When HfZr2(10-10) surface in P6/mmm, no. 191 (8.6 Å film) is calculated with LDA (VWN), the density of states within about 0.2 eV of the Fermi level is 1.439 states/eV per atom. We ran DFT-PBEsol on Sr2PtSn6(10-10) surface in P-3m1, no. 164 (11.6 Å film) (remark: doubtful) and found that its density of states within about 0.2 eV of the Fermi level is 0.403 states/eV per atom. We ran DFT (LDA) on WRh(100) surface in Pmma, no. 51 (8.8 Å film) and found that its density of states within about 0.2 eV of the Fermi level is 0.854 states/eV per atom. When half-Heusler YbPtSb(110) surface (11.5 Å film) is calculated with DFT (r2SCAN) (remark: doubtful), the density of states within about 0.2 eV of the Fermi level is 5.561 states/eV per atom.